First-principles data

## barium ruthenium hydride Ba2RuH6 in #225
r²SCAN results
theoretical band gap: 2.15 eV

## Cr2SiO5 in #2
HSE results
theoretical band gap: 4.39 eV

## wurtzite BeO in P63mc
DD-RSH-CAM results
theoretical band gap: 11.76 eV
measured: band gap = 10.6 eV

## MoTi23N25Br12F11 in #25
HSE results
theoretical band gap: 1.26 eV